DFT results

rhombohedral As₂S₂Te in No. 160 was studied in rVV10, where its mh* (harmonic average over directions) equals 0.303 m0.